Calculated properties

- PbCO3 (space group P3221): HSE06 with spin-orbit coupling fraction of the CBM spin texture along a single axis (HSE06) 53 %, conduction-band-edge spin splitting calculated with HSE06 39 meV, energy gap E<sub>g</sub> from the HSE06 hybrid functional with spin–orbit interaction 4.42 eV, HSE06 spin splitting at the valence band maximum 14 meV, HSE06 k-linear spin-splitting coefficient at the CBM 0.28 eV Å, HSE06 overall share of conduction-band-edge spins along a single axis 43 % [expt.: PbCO3 (Pnma): band gap = 4.4 eV]
- O<sub>2</sub>TiV (space group Pbcm, #57): r2SCAN+U G 113 GPa, E-modulus 276 GPa
- DyNaS<sub>2</sub> (10-14) (space group R-3m, #166): r2SCAN+rVV10 E<sub>surf</sub> 0.64 J/m2
- BeNa<sub>2</sub>Si<sub>5</sub> (space group I-42d, #122): DFT-HSE06 calculated smallest valence-to-conduction band separation at the same k-point 1.05 eV